First-principles data

Calculations on a lone germanium adatom on monolayer WS2 with HSE06//r²SCAN+rVV10 (remark: the same calculation in r2SCAN+rVV10 missed its lab check on barriers) yield a ΔE_hop, easy direction of 0.423 eV.

With harmonic transition-state theory on optB88-vdW//rev-vdW-DF2, we obtain for CH3OH* → CH3O* + H* on Ru(10-15) at a DMPD precoverage of 1.2 nm⁻² (1.69 nm² cell, dmpd: 2,4-dimethylpentadienyl) (remark: the same calculation in rev-vdW-DF2 missed its lab check on clean surfaces' barriers; any barrier to entering the layer is left out) a log10(sr) at 300 °C, with sr the reactive sticking coefficient without blocking by the layer of 0.0.

With transition-state theory on HSE06-D3(BJ)//r²SCAN+rVV10, we obtain for the reaction OH* + tBuOH → OtBu* + H2O (surface group's replacement) on hydroxylated anatase TiO2(001) (4.7 terminal OH nm⁻²) (surface supercell of 1.28 nm²) (remark: not checked against measurements; the products lie above the transition state) a log10[k(100 °C)/s⁻¹], starting from the adsorbed state of 7.9, a log10[k(200 °C)/s⁻¹], starting from the adsorbed state of 9.0, a log10[k(300 °C)/s⁻¹], starting from the adsorbed state of 9.7 and a log10[k(400 °C)/s⁻¹], starting from the adsorbed state of 10.2.

With r²SCAN+rVV10//rev-vdW-DF2, we obtain for CF4 adsorbed on Rh(100) (remark: the same calculation in rev-vdW-DF2 missed its lab check) an Ead (negative = bound) of -0.24 eV and a ΔEf (vs. HF(g), CH4(g), H2(g)) of 2.29 eV.

With DD-PBE0 + transition-state theory with r²SCAN prefactors, we obtain for O vacancy in low-density a-InGaZnO4 (density 5.24 g/cm³) (avg. over sites) (remark: a learned potential made the glass; not checked against measurements; in r2SCAN it would probably ionise first at most sites; a larger cell would probably lower r2SCAN's barrier at most sites) a log₁₀ Γv (Γv in s⁻¹), minimum-barrier vacancy hop, charge 0, T = 100 °C of -7.9, a log₁₀ Γv (Γv in s⁻¹), minimum-barrier vacancy hop, charge 0, T = 250 °C of -1.7 and a log₁₀ Γv (Γv in s⁻¹), minimum-barrier vacancy hop, charge 0, T = 400 °C of 1.7.

With r²SCAN+rVV10, we obtain for the band of the antisymmetric C-H stretch of CH3 bonded to O (6 modes per cell) at the reacting site before the step O-Hf(OMe)3* + H2O → O-Hf(OH)(OMe)2* + MeOH (earlier: Hf(OMe)4 monomer binds at O-H and loses OMe as MeOH) on α-cristobalite SiO2(101) with a single-silanol density of 4.9 nm⁻² (simulation cell of 1.6 nm²) (remark: such values missed their lab check in r2SCAN+rVV10) a harmonic freq. (intensity-weighted avg.) of 3063 1/cm, a Morse estimate of the anharmonic vibrational wave number of 2931 1/cm and a harmonic band position after H → D exchange of 2272 1/cm.

With r2SCAN meta-GGA, we obtain for S on N's site with added H near the interface of Al2O3 on GaN(0001) (4.1 Å into the GaN from interface 1, the Ga face, (0001), of GaN against Al2O3) (remark: one site in one model; its depth differs with its charge; not checked against measurements) a hydrogen binding energy referenced to the free atom (Fermi energy at the GaN valence-band maximum, positive if favourable) of 3.02 eV and a hydrogen binding energy referenced to the isolated atom (Fermi energy at the center of the GaN bandgap, positive if favorable) of 1.84 eV.

With r²SCAN+rVV10, we obtain for tetragonal P42/nmc HfO2 with Er substituting 6.25% of the cation sites and charge-compensating vacancies on 1.56% of the O sites (epitaxially strained to the (111) plane of the polar phase at +2% biaxial strain, in its own lowest-energy orientation, single Hf30Er2O63 SQS) (remark: this method missed its lab check; the tetragonal cell is distorted, and is tetragonal only on average) an energy difference from the polar Pca2_1 film, E − E_film(Pca2_1) of 14.0 meV per formula unit.

Calculations on a free-standing 1.76 nm thick (110) film of Os2Al3 [I4/mmm] (8 atomic layers) with PBEsol on rescaled r²SCAN geometries yield a density of states at the Fermi level of 0.709 states/(eV atom).

With harmonic transition-state theory on optB88-vdW//rev-vdW-DF2, we obtain for the bond-breaking step MoF6* → MoF5* + fluorine adatom on molybdenum (321) with a preadsorbed CO density of 7.2 nm⁻² (A = 1.11 nm²) (remark: the same calculation in rev-vdW-DF2 missed its lab check on clean surfaces' barriers; the layer rearranges into a higher form than its reference, and a lower one may exist; an adsorbed state may be short-lived; may be too fast, as any rise to the separated fragments isn't counted) a log10 of the forward rate coefficient in s⁻¹ at 200 °C of 9.2, a log10 of the forward rate coefficient in s⁻¹ at 300 °C of 9.4 and a log10 of the forward rate coefficient in s⁻¹ at 400 °C of 9.6.

With HSE06 on r²SCAN geometries, we obtain for Si (Fd-3m) with Zn on 1.56% of the Si sites (7.7×10²⁰ cm⁻³) (periodic array of neutral dopants, at the undoped r2SCAN lattice, no spin-orbit coupling) (remark: not checked against measurements; unreliable, as the coarse k-mesh may polarize the carriers falsely; its carriers are neither clearly free nor bound) a net magnetisation per impurity atom of 2 μB, a Zn magnetic moment of 0.15 μB and a magnetic moment on the atoms neighboring Zn of 0.34 μB.

With optB86b-vdW, we obtain for a parallel bilayer of MgBr2 on SnSe2 in AbC AbC stacking (sites lettered from the bottom, anions in capitals, strained to a common lattice) (remark: not checked against measurements) a ΔV (top vacuum − bottom vacuum) of 151.6 mV, a rigid-layer shear mode frequency of 14.7 1/cm and a layer-breathing phonon frequency with the layers treated as rigid of 28.9 1/cm.

With DD-PBE0 on HSE06 geometries, we obtain for the (Cu_Zn + Mg_Zn) complex in wurtzite ZnO (charge 0, spin 1/2, about C1 symmetry, nucleus: Cu with 4 O at 1.89 to 2.04 Å, part of the defect and with the most spin) (remark: transition-metal guests' couplings missed their lab check; much of the isotropic part may be the PAW potential's error; the orbital term is left out, and may be large) a Fermi contact contribution to the ⁶³Cu hyperfine coupling of -218 MHz.

With r²SCAN+rVV10, we obtain for 6-atom tin cluster on an unsupported MoS2 monolayer with one out of 16 upper-layer S atoms missing (prior to any reaction with the substrate) (remark: this method missed its lab check; the flat form isn't level) a flat-lying to heaped or upright conversion energy of -0.91 eV.

With LAK on r²SCAN geometries, we obtain for a Ga atom (bonded to 4 O; 3.11 Å from the defect) at interstitial H (charge +1; as a hydroxyl; nearest metals Ga at 2.4 Å, Zn at 2.6 Å, Ga at 2.7 Å, Zn at 2.9 Å and Ga at 3.1 Å) in amorphous Ga-Zn oxide (Ga:Zn = 1:1) (remark: such values missed their lab check; a learned potential made the glass) a C_Q (e²qQ/h) of ⁷¹Ga of 8.8 MHz.

With r2SCAN meta-GGA, we obtain for the P_S defect in cubic ZnS (charge -1, Td symmetry, local vibrational mode: the highest of 2, 3-fold degenerate) a mode kinetic energy fraction on the defect P of 0.74, a mode KE fraction on one Zn at 2.26 Å from defect P (max. of 4 values) of 0.05, a 2nd largest fractional contribution to the mode kinetic energy among the 4 Zn neighbours 2.26 Å away from the P of the defect of 0.05, a squared amplitude of the normalised mass-weighted eigenvector on a Zn atom 2.26 Å from the defect P, 3rd largest of 4 such values of 0.05 and a squared amplitude of the normalized mass-weighted eigenvector on a Zn atom 2.26 Å from the defect P, 4th largest of 4 such values of 0.05.